Simulation summary

Ge (Fd-3m) with Bi on 0.463% of the Ge sites (2.0×10²⁰ cm⁻³) (periodic array of neutral dopants, at the undoped r2SCAN lattice, no spin-orbit coupling, conduction band edge taken at L) was studied in TASK on r2SCAN geometries (remark: the same calculation in HSE06 missed its lab check; the band edge that is followed isn't the host's outermost in this method), where its calculated Δ(EC − EV) of the pristine host with the same density n of jellium-compensated electrons equals -0.004 eV.

Cleavage on the (210) plane of MgO (space group Fm-3m) (cut between atomic planes 0.94 Å apart, with Mg and O outermost on both sides) was studied in r2SCAN (remark: not checked against measurements), where its relaxed work of separation W_sep in the 1×1 surface cell (both surfaces combined) equals 3.73 J/m^2, its unrelaxed cleavage energy (total for both faces) equals 4.30 J/m^2, its ideal cleavage strength (rigid separation) equals 29.5 GPa, its opening displacement at peak traction equals 0.51 Å and its unrelaxed cleavage energy per broken bond equals 0.88 eV.

An unsupported Ø 1.21 nm nanowire with [2-1-10] axial orientation, made of MoP (space group P-6m2, No. 187) (26-atom Mo13P13 repeat unit, axial transport at 300 K) was studied in RPBE on rescaled r2SCAN geometries (remark: not checked against measurements; functionals differ widely on its moments; the k-mesh may miscount a channel), where its ballistic Landauer conductance equals 7.18 G₀, its specific ballistic conductance Gb/A equals 0.475 ×10¹⁵ S/m², its bulk-normalized ballistic conductance per area equals 0.785, its σ/σ_bulk in the constant relaxation time approximation with τ = τ_bulk equals 0.280 and its relative contribution of the majority spin channel to the total ballistic conductance equals 39 %.

the reaction Hf(NH)Br* → HfNBr* + H* on Hf/N-terminated HfN(100) was studied in rev-vdW-DF2 (remark: this method puts whole depositions too far uphill; the program warned about an electronic state), where its energy of reaction with all species adsorbed separately equals 0.49 eV.

a 4-atom Cu cluster on bare bixbyite In2O3(111) (lowest-energy 2D structure, lying flat) was studied in r2SCAN+rVV10, where its closest Cu···Cu contact within the cluster equals 2.31 Å, its shortest distance to a surface O atom equals 1.86 Å, its sum of the Bader charges of the cluster atoms equals 1.09 e, its sum of the Hirshfeld spin moments of the cluster atoms equals 0.0 μB and its cluster–substrate binding energy excluding the relaxation of the detached cluster (positive = bound) equals 5.12 eV.

Within r2SCAN+rVV10, an unsupported 6-cation-layer (001) slab cleaved from ferroelectric o-ZrO2 (Pca21) (27 Å² surface cell with NH occupying 1 of the O sites on each side, polar along [001], faces identified by polarization as cut) (remark: not checked against measurements; the film left that phase as it relaxed, and what it became depends on the search) is found to have an average M–NH distance for NH bridging 2 metal centers on the P+ side of 2.13 Å, a ⟨q_Bader⟩ for NH coordinated by 2 cations on the positive polar face of -1.17 e, an average metal–oxygen bond distance for O bonded to 2 cations at the positively poled surface of 2.03 Å, an average Bader charge on O atoms bonded to 2 cations at the positively polarized surface of -1.29 e, an average metal–oxygen bond distance for O bonded to 3 cations at the positively poled surface of 2.06 Å and an average Bader charge on O atoms bonded to 3 cations at the positively polarized surface of -1.29 e.

Within HSE06, a N(O)-H(i) pair in sapphire (Al2O3) (charge +1, spin 1/2, about C1 symmetry, nucleus: O with 4 Al at 1.86 to 1.99 Å, 2.74 Å from the atom with the most spin) is found to have a ¹⁷O Fermi contact term of -6.66 MHz, an electron–nuclear dipolar coupling constant T for ¹⁷O (A∥ = A_iso + 2T) of -7.63 MHz, a ¹⁷O nuclear quadrupole coupling e²Qq/h of 2.08 MHz, a quadrupolar asymmetry parameter ηQ of 0.61, a site spin magnetisation (Voronoi-cell integration) of 0.042 electrons and a local s-channel spin population (PAW-sphere projection) of 0.001 electrons.

a shorted BaTiO3-based FeCAP (P4mm phase, (001) orientation) with V(001) electrodes (17 cation planes thick, ending in TiO2, bcc V strained to fit the film, abrupt single-domain model, planes counted from the interface that the polarization points away from) was studied in r2SCAN+rVV10 (remark: not checked against measurements; the electrode is strained by up to 5.9%), where its LDOS at EF (cation plane 1) equals 1.1 per eV per cation, its LDOS at EF (cation plane 2) equals 0.0089 per eV per cation, its LDOS at EF (cation plane 3) equals 0.12 per eV per cation, its LDOS at EF (cation plane 4) equals 0.0013 per eV per cation, its LDOS at EF (cation plane 5) equals 0.031 per eV per cation and its LDOS at EF (cation plane 6) equals 0.00042 per eV per cation.